Calculated properties

When the (100) surface of Ca2MgSe3 [Immm] (4.0 Å film) is calculated with PBEsol+D3(BJ), the ionization potential is 4.96 eV.

When a free-standing 2D crystal of SiTe2 (silicon ditelluride) is calculated with PBEsol+D3(BJ), the ionization potential is 5.26 eV.

When a thin film exposing the (11-20) face of In4NP3 (about 10 Å thick, with antimony in place of the outermost phosphorus) is calculated with vdW-DF3-opt1, the ionization potential is 4.97 eV.

We ran HSE06+D3 on a free-standing 2D crystal of MgCaP2Se6 [R3] (1-layer slab) and found that its ionization potential is 6.87 eV.

When a (010) slab of lead cadmium selenide (Pb5CdSe6) [C2/m] (19.1 Å thick film) is calculated with optPBE-vdW, the ionization potential is 4.77 eV.

We ran vdW-DF2 on a thin film exposing the (110) face of ordered Hg0.5Zn0.5S (~8 Å thick, indexed on the ordered crystal's axes, outermost S replaced by Te) and found that its ionization potential is 5.61 eV.

When the (100) surface of CuIrS2 [P2/m] (5.9 Å film) is calculated with MVS, the ionization potential is 4.17 eV.

When the (010) ordered Cd0.5Zn0.5Te surface [Pmc2_1] (7.7 Å thick film) is calculated with LDA, the ionization potential is 5.48 eV.

When a (010) film of Sr2FeTaO6 (about 11 Å thick) is calculated with HSE06 (remark: not the ground state), the ionization potential is 6.34 eV.

We ran HSEsol+SOC on a sheet of SnGeO3 [P21/c] (2 layers) and found that its ionization potential is 6.50 eV.

When a free-standing 2D crystal of ordered HfS1.5Se0.5 is calculated with HSE06, the ionization potential is 6.69 eV.

When a thin film exposing the (001) face of bismuth aluminum oxide (BiAlO3) (~10 Å thick, indexed on the ordered crystal's axes, outermost Bi replaced by La) is calculated with mBEEF, the ionization potential is 5.82 eV.

We ran r2SCAN+D3(BJ) on a sheet of Sn3O4 [P21/c] (1 layer) and found that its ionization potential is 5.59 eV.

We ran HSE06 on the (110) surface of Ra2TlTaO6 [Fm-3m] (6.0 Å film) and found that its ionization potential is 6.25 eV.

We ran EV93 on the (001) ordered Ge0.25Si0.75 surface [Pmmn] (d_slab = 5.5 Å, hydrogen termination) and found that its ionization potential is 5.09 eV.

We ran MGGAC on a free-standing 2D crystal of ordered InTe0.5Se0.5 [Cm] (thickness of 2 layers) (remark: doubtful) and found that its ionization potential is 5.71 eV.

We ran PBEsol on a (010) slab of scandium indium zinc selenide (ScInZnSe3) [P2_1/m] (3.9 Å thick film) and found that its ionization potential is 5.62 eV.

When the (100) surface of MgCdZn4O6 [C2/m] (6.5 Å film) is calculated with HSE06, the ionization potential is 6.13 eV.

We ran HISS on the (11-20) ordered MgSe0.5Te0.5 surface [R-3m] (8.0 Å thick film) and found that its ionization potential is 5.71 eV.

We ran LDA on a free-standing 2D crystal of InSbSe3 [Cmc2_1] (thickness of 2 layers) and found that its ionization potential is 5.37 eV.

We ran PBEsol+D3 on a thin film exposing the (100) face of barium gallium aluminum telluride (BaGaAlTe4) (around 8 Å in thickness, indices relative to the ordered structure's axes) and found that its ionization potential is 5.33 eV.

When a (11-20) slab of cesium thallium telluride (CsTlTe) [P3m1] (9.9 Å thick film) is calculated with HISS+SOC, the ionization potential is 3.85 eV.

When the (110) ordered HgS0.5Te0.5 surface [I-42d] (8.8 Å thick film) is calculated with r2SCAN+SOC, the ionization potential is 5.38 eV.

When the (010) Ag2SiSe3 surface [P2_1/c] (10.3 Å thick film) is calculated with PBEsol, the ionization potential is 5.33 eV.

We ran rMS-RPBEl on a sheet of TeAsI [P21/m] (3 layers) and found that its ionization potential is 5.30 eV.

When a (001) slab of francium gallium sulfide (FrGaS2) [C2/c] (5.4 Å thick film) is calculated with HSE06, the ionization potential is 5.54 eV.

We ran TM on the (010) ordered CuTe0.5Se1.5 surface [Cc] (17.1 Å thick film) and found that its ionization potential is 4.74 eV.

We ran r²SCAN on the (100) ordered In0.8Al0.2P0.6Sb0.4 surface [I-4m2] (6.4 Å thick film) and found that its ionization potential is 4.84 eV.

We ran PBEsol on a (010) slab of francium rubidium bromide (Fr4RbBr5) [Immm] (10.9 Å thick film) and found that its ionization potential is 5.62 eV.

We ran TPSS on the (100) surface of SiGe [C2] (3.5 Å film, hydrogen-capped) and found that its ionization potential is 5.97 eV.

When a (11-20) slab of scandium tantalum oxide (Sc6TaO12) [R-3] (9.2 Å thick film) is calculated with r2SCAN+rVV10, the ionization potential is 5.55 eV.

When a (001) slab of vanadium aluminum fluoride (VAlF5) [Immm] (7.6 Å thick film) is calculated with PBEsol+U, the ionization potential is 7.59 eV.